{"formula": "Pd2Si", "sg": "Fm-3m", "xc": "DFT-PBEsol", "formation energy [eV per atom]": -0.7, "measured": "Pd2Si (P-62m): formation enthalpy -240 kJ/mol (298 K)"}
{"formula": "Rb2PbSnI6", "sg": "P4/mmm, no. 123", "xc": "PBEsol+D3(BJ)", "remark": "doubtful: it includes the strain energy of another functional's geometry", "formation energy [eV per atom]": -1.3}
{"formula": "FeZn5Te6", "sg": "P3m1, no. 156", "xc": "DFT-PBE", "formation energy [eV per atom]": -0.3}
{"formula": "Mn6InGaC2", "sg": "P4/mmm, no. 123", "xc": "DFT-PBE", "formation energy [eV per atom]": -0.1}
{"formula": "L10 NiFe", "sg": "P4/mmm, no. 123", "xc": "DFT-PBE", "formation energy [eV per atom]": -0.1}
{"formula": "SnSiS4", "sg": "P2, no. 3", "xc": "PBE+D3(BJ)", "formation energy [eV per atom]": -0.5}
{"formula": "Nd3Fe5HfO14", "sg": "P321, no. 150", "xc": "PBE+U", "formation energy [eV per atom]": -2.7}
{"formula": "Al3NAsSb", "sg": "P3m1, no. 156", "xc": "DFT (LDA)", "formation energy [eV per atom]": -0.3}
{"formula": "Hf3Si4Ge7", "sg": "Cm, no. 8", "xc": "DFT (LDA)", "remark": "doubtful: it includes the strain energy of another functional's geometry", "formation energy [eV per atom]": 0.0}
{"formula": "PZT 50/50", "sg": "Pmm2, no. 25", "xc": "DFT-r2SCAN", "formation energy [eV per atom]": -2.7}
{"formula": "Cd2Zn2Se2TeS", "sg": "P31m, no. 157", "xc": "DFT-PBEsol", "formation energy [eV per atom]": -0.6}
{"formula": "Mn2FeMoO6", "sg": "P1", "xc": "PBE+U", "formation energy [eV per atom]": -1.9}
{"formula": "In2CN", "sg": "R-3m, no. 166", "xc": "MACE-MPA-0 (machine-learned potential)", "formation energy [eV per atom]": 0.9}
{"formula": "SnGeHf2O8", "sg": "Cmm2", "xc": "DFT-PBE", "formation energy [eV per atom]": -2.5}
{"formula": "Pb5Se2Te3", "sg": "R3m, no. 160", "xc": "DFT-PBE", "formation energy [eV per atom]": -0.3}
{"formula": "In2GaNSb2", "sg": "P3m1, no. 156", "xc": "DFT-PBE", "formation energy [eV per atom]": 0.2}